1. rhombohedral Ga$_6$Ge$_5$ (space group R$\bar{3}$c), substitutional tin impurity at the gallium site (SnGa), 1/36 substitution: DFT (PBEsol) (remark: doubtful) substitutional energy 0.59 eV
2. anatase (TiO$_2$), substitutional platinum impurity at the titanium site (PtTi), 1/10 substitution: r2SCAN meta-GGA substitutional energy 9.23 eV
3. monoclinic FeSb$_4$ (space group C2), substitutional ruthenium impurity at the iron site (RuFe), 1/6 substitution: DFT (PBEsol) substitutional energy -0.35 eV
4. orthorhombic CdP$_2$ (space group Pna2$_1$), substitutional iron impurity at the cadmium site (FeCd), 1/8 substitution: DFT-LDA (remark: doubtful: it includes the strain energy of another functional's geometry) substitutional energy 1.62 eV
5. trigonal ordered Mg$_{0.25}$Zn$_{0.75}$S$_{0.5}$Se$_{0.5}$ (space group P3m1), substitutional aluminum impurity at the zinc site (AlZn) (site 4 of 6), 1/18 substitution: AM05 (remark: doubtful: it includes the strain energy of another functional's geometry) substitutional energy 0.89 eV
6. In3Se2S2 (space group R3m), N substituting for S (site 1 of 2), 1 in 8: r2SCAN+D3(BJ)-ATM+SOC (remark: doubtful: it includes the strain energy of another functional's geometry) substitutional energy 1.34 eV
7. rhombohedral YPd$_4$Al$_3$ (space group R$\bar{3}$m), substitutional germanium impurity at the aluminum site (GeAl) (7-fold site), 1/12 substitution: N12 (remark: doubtful: it includes the strain energy of another functional's geometry) substitutional energy 0.43 eV
8. cubic VIrAl$_2$ (space group Fm$\bar{3}$m), substitutional platinum impurity at the iridium site (Pt$_{\mathrm{Ir}}$), 1/8 substitution: DFT-LDA (remark: doubtful: it includes the strain energy of another functional's geometry) substitutional energy -0.28 eV
9. monoclinic Ba$_3$In$_2$P$_4$ (space group C2/c), substitutional silicon impurity at the phosphorus site (SiP) (site 1 of 2), 1/16 substitution: r2SCAN+D3(BJ) substitutional energy 2.18 eV
10. trigonal ordered Hf$_{0.75}$Zr$_{0.25}$S$_{1.25}$Se$_{0.75}$ (space group P3m1), substitutional vanadium impurity at the hafnium site (site 2 of 3), 1/9 substitution: DFT (PBEsol) (remark: doubtful: it includes the strain energy of another functional's geometry) substitutional energy 2.76 eV
11. tetragonal TiTaGe (space group I4/mmm), substitutional niobium impurity at the tantalum site (NbTa), 1/10 substitution: DFT-LDA (remark: doubtful: it includes the strain energy of another functional's geometry) substitutional energy -0.18 eV
12. NaBi2TaO6 (space group R3), W substituting for Ta, 1 in 4: AM05 (remark: doubtful: it includes the strain energy of another functional's geometry) substitutional energy 3.70 eV
13. hexagonal Sc$_3$Ru$_2$In$_3$ (space group P$\bar{6}$2m), substitutional gallium impurity at the indium site (GaIn), 1/9 substitution: MACE-MPA-0 (machine-learned potential) substitutional energy -0.25 eV
14. trigonal ordered Hf$_{0.5}$Zr$_{0.5}$SeTe (space group P$\bar{3}$m1), substitutional bismuth impurity at the selenium site (BiSe) (next to 3 Hf), 1/16 substitution: PET-MAD-S 1.6 (machine-learned potential) (remark: doubtful: it includes the strain energy of another functional's geometry) substitutional energy 2.97 eV
15. trigonal Ti$_3$TaGa$_2$N$_2$ (space group P3m1), substitutional cadmium impurity at the gallium site (CdGa) (next to 6 Ga and 6 Ti), 1/8 substitution: MACE-MPA-0 (machine-learned potential) substitutional energy 1.17 eV
16. tetragonal V$_2$Rh$_9$Al (space group P4/mmm), substitutional zinc impurity at the aluminum site (Zn$_{\mathrm{Al}}$), 1/4 substitution: r2SCAN meta-GGA substitutional energy 1.38 eV
17. tetragonal VWCr$_2$ (space group P4/mmm), substitutional bismuth impurity at the tungsten site (Bi$_{\mathrm{W}}$), 1/8 substitution: HSE06 hybrid DFT substitutional energy 2.90 eV
18. tetragonal Hf$_2$Nb$_2$In (space group I4/mmm), substitutional silver impurity at the indium site (AgIn), 1/5 substitution: DFT (PBEsol) substitutional energy 0.41 eV
19. ZnSe, substitutional germanium impurity at the zinc site (GeZn), 1/16 substitution: DFT (PBEsol) substitutional energy 1.93 eV
20. tetradymite-type Sb$_2$SeTe$_2$, substitutional silicon impurity at the antimony site (SiSb), 1/14 substitution: MACE-MPA-0+D3(BJ) (machine-learned potential) substitutional energy 0.63 eV
21. UIrGa5 (space group P4/mmm), Si substituting for Ga (12-fold site), 1 in 20: OFR2 (remark: doubtful: it includes the strain energy of another functional's geometry) substitutional energy 0.04 eV
22. A15 Cr$_3$Ge, substitutional nickel impurity at the chromium site (NiCr), 1/24 substitution: r2SCAN meta-GGA substitutional energy 0.62 eV
23. Mo3VS4Te4 (space group Pm), Cl substituting for Te (site 3 of 4), 1 in 8: BEEF-vdW (remark: doubtful: it includes the strain energy of another functional's geometry) substitutional energy -0.17 eV
24. orthorhombic Ga$_6$PSb$_5$ (space group Pmm2), substitutional cadmium impurity at the gallium site (CdGa) (site 3 of 4), 1/24 substitution: r2SCAN+SOC (remark: doubtful: it includes the strain energy of another functional's geometry) substitutional energy 0.62 eV
25. trigonal ordered Mg$_{0.5}$Cd$_{0.25}$Zn$_{0.25}$Se (space group P3m1), substitutional antimony impurity at the cadmium site (SbCd), 1/4 substitution: r2SCAN meta-GGA substitutional energy 3.01 eV
26. cubic CaScZn$_4$ (space group F$\bar{4}$3m), substitutional lutetium impurity at the scandium site (LuSc), 1/4 substitution: r2SCAN meta-GGA substitutional energy 0.02 eV
27. SnC2O4 (space group C2/c), Si substituting for C, 1 in 12: r2SCAN meta-GGA (remark: doubtful: it includes the strain energy of another functional's geometry) substitutional energy -1.52 eV
28. trigonal ordered NbWS$_{0.5}$Te$_{3.5}$ (space group P3m1), substitutional chlorine impurity at the sulfur site (ClS), 1/4 substitution: MACE-MPA-0 (machine-learned potential) (remark: doubtful: it includes the strain energy of another functional's geometry) substitutional energy 0.71 eV
29. Hf3ZrTiSe10, S substituting for Se (site 2 of 10) in a sheet, 1 in 20: optPBE-vdW (remark: doubtful: it includes the strain energy of another functional's geometry) substitutional energy -0.57 eV
30. tetragonal Ti$_5$Se$_4$ (space group I4/m), substitutional iridium impurity at the titanium site (IrTi) (12-fold site), 1/15 substitution: MACE-MPA-0 (machine-learned potential) substitutional energy 0.62 eV
31. monoclinic ZrPt$_3$S$_3$Se$_5$ (space group Pm), substitutional phosphorus impurity at the sulfur site (PS) (next to 2 Pt and 1 Zr), 1/6 substitution: rVV10 substitutional energy 1.26 eV
32. ScAgGa (space group P31m), Au substituting for Ag (next to 3 Ga and 6 Sc), 1 in 9: BEEF-vdW substitutional energy -1.01 eV